Calculated properties

Al2TiSr3O9 (#164), neutral strontium vacancy (VSr) (site 1 of 2), vs. pure elements, 45 atoms/cell by optB88-vdW (remark: doubtful: it includes the strain energy of another functional's geometry) => defect formation enthalpy ΔH_f 9.59 eV
Al2Ga4P3As3 (#6), neutral aluminum on the arsenic site (AlAs) (site 1 of 3), vs. pure elements, 24 atoms/cell by hybrid DFT (HSE06) (remark: doubtful: it includes the strain energy of another functional's geometry) => defect formation enthalpy ΔH_f 3.90 eV
CaSrSSe (#160), neutral selenium vacancy (VSe), vs. pure elements, 28 atoms/cell by rev-vdW-DF2 (remark: doubtful: it includes the strain energy of another functional's geometry) => defect formation enthalpy ΔH_f 4.68 eV
TaTiVC3 (#156), neutral carbon vacancy (Vac_C) (next to 3 Ta and 3 Ti), vs. pure elements, 24 atoms/cell by TM (remark: doubtful: it includes the strain energy of another functional's geometry) => defect formation enthalpy ΔH_f 1.05 eV
Cd3Zn3SSe5 (P1), neutral Se vacancy (site 2 of 5), 24-atom cell, from the pure elements by DFT (PBEsol) => defect formation enthalpy ΔH_f 2.85 eV
ScMnAl (Imma), neutral Mn-on-Al antisite, 36-atom cell, from the pure elements by DFT (r2SCAN) (remark: doubtful: the cells may be in different spin or electronic states, so their differences needn't come from the stated change) => defect formation enthalpy ΔH_f -4.09 eV
Ca2Ag3Ga4Al (P-4m2), neutral Ca vacancy, 30-atom cell, from the pure elements by DFT (LDA) (remark: doubtful: it includes the strain energy of another functional's geometry) => defect formation enthalpy ΔH_f 3.44 eV
ZnY4N3 (#194), neutral yttrium vacancy (VY) (6-fold site), vs. pure elements, 48 atoms/cell by DFT (r2SCAN) => defect formation enthalpy ΔH_f 4.51 eV
Al4Zn3La2Mg (#115), neutral zinc vacancy (VZn) (4-fold site), vs. pure elements, 30 atoms/cell by PET-MAD-S 1.6 (machine-learned potential) => defect formation enthalpy ΔH_f 1.94 eV
Y3PtGa3 (P-1), neutral Ga vacancy (next to 1 Ga and 1 Pt), 28-atom cell, from the pure elements by PET-OMat-S (machine-learned potential) => defect formation enthalpy ΔH_f 2.14 eV
AlNiRuNb (#119), neutral aluminum vacancy (VAl), vs. pure elements, 32 atoms/cell by r2SCAN+rVV10 => defect formation enthalpy ΔH_f 2.80 eV
SnGeSe2 (#8), neutral selenium interstitial (Se_i), vs. pure elements, 48 atoms/cell by SevenNet-l3i5 (machine-learned potential) => defect formation enthalpy ΔH_f 0.98 eV
InRhRuHf (#216), neutral ruthenium on the hafnium site (RuHf), vs. pure elements, 32 atoms/cell by DFT (LDA) (remark: doubtful: it includes the strain energy of another functional's geometry) => defect formation enthalpy ΔH_f 4.19 eV
Y4SnC2Bi (#187), neutral yttrium vacancy (VY) (site 2 of 2), vs. pure elements, 32 atoms/cell by r2SCAN+D3(BJ) (remark: doubtful) => defect formation enthalpy ΔH_f 5.40 eV
Bi5Ba8Se (#82), neutral helium at an interstitial site (He_i), vs. pure elements, 28 atoms/cell by MACE-MPA-0 (machine-learned potential) => defect formation enthalpy ΔH_f 0.33 eV
Sn2V5Ti (#115), neutral titanium vacancy (Vac_Ti), vs. pure elements, 32 atoms/cell by DFT (PBEsol) => defect formation enthalpy ΔH_f 2.16 eV
NbTi3Zr2N6 (#6), neutral titanium vacancy (VTi) (site 3 of 3), vs. pure elements, 24 atoms/cell by DFT (PBEsol) => defect formation enthalpy ΔH_f 3.89 eV
Cs5Br3I2 (#12), neutral bromine vacancy (VBr) (5-fold site), vs. pure elements, 30 atoms/cell by DFT (r2SCAN) => defect formation enthalpy ΔH_f 4.32 eV
LiF2H (#194), neutral hydrogen interstitial (H_i), vs. pure elements, 32 atoms/cell by PET-OMat-S+D3(BJ) (machine-learned potential) => defect formation enthalpy ΔH_f 2.95 eV
Ga7PAs5Sb (#8), neutral gallium on the arsenic site (GaAs) (site 3 of 5), vs. pure elements, 42 atoms/cell by DFT (LDA) (remark: doubtful: it includes the strain energy of another functional's geometry) => defect formation enthalpy ΔH_f 1.85 eV
PdPt3Sr2Si4 (#115), neutral silicon vacancy (VSi) (site 1 of 3), vs. pure elements, 30 atoms/cell by SOGGA (remark: doubtful: it includes the strain energy of another functional's geometry) => defect formation enthalpy ΔH_f 2.06 eV
ZnCaSi2N4 (#82), neutral calcium vacancy (VCa), vs. pure elements, 40 atoms/cell by PET-OMat-S (machine-learned potential) => defect formation enthalpy ΔH_f 5.61 eV
Hf4S2Se5Te (#6), neutral tellurium vacancy (VTe), vs. pure elements, 48 atoms/cell by DFT (PBEsol) (remark: doubtful: it includes the strain energy of another functional's geometry) => defect formation enthalpy ΔH_f 2.25 eV
InAg2Au3 (#187), neutral indium on the silver site (InAg), vs. pure elements, 24 atoms/cell by hybrid DFT (HSE06) (remark: doubtful: it includes the strain energy of another functional's geometry) => defect formation enthalpy ΔH_f -0.16 eV
UB2 (#191), neutral carbon at an interstitial site (C_i), U-rich limit, 36-atom supercell by r2SCAN+D4 (remark: doubtful: it includes the strain energy of another functional's geometry) => defect formation enthalpy ΔH_f 3.14 eV
Ti3Co2Ga3 (P31m), neutral Co vacancy, 24-atom cell, from the pure elements by DFT (PBEsol) => defect formation enthalpy ΔH_f 1.28 eV
NiRh5Mg2B2 (#127), neutral magnesium on the nickel site (MgNi), vs. pure elements, 40 atoms/cell by DFT (PBEsol) => defect formation enthalpy ΔH_f -1.21 eV
MgAuIn (P-62m), neutral Au-on-Mg antisite, 27-atom cell, from the pure elements by SCAN+rVV10 (remark: doubtful: it includes the strain energy of another functional's geometry) => defect formation enthalpy ΔH_f 1.07 eV
AlPt6Mg (#123), neutral platinum on the aluminum site (PtAl), vs. pure elements, 32 atoms/cell by DFT (r2SCAN) => defect formation enthalpy ΔH_f 3.30 eV
NbCu3Se3Te (#160), neutral selenium on the tellurium site (SeTe), vs. pure elements, 32 atoms/cell by DFT (PBEsol) => defect formation enthalpy ΔH_f -0.44 eV
NaNbO3 (Pmc21), neutral O vacancy (site 2 of 4), 40-atom cell, from the pure elements by DFT (PBEsol) (remark: doubtful: a label or description may not fit the structure that was computed) => defect formation enthalpy ΔH_f 5.12 eV
SnGe (#160), neutral germanium interstitial (Ge_i), Sn-rich limit, 32-atom supercell by DFT (PBEsol) => defect formation enthalpy ΔH_f 1.90 eV